First-principles data

NiAlAs (space group No. 216) / DFT (LDA) / atomic volume: 14 Å³/atom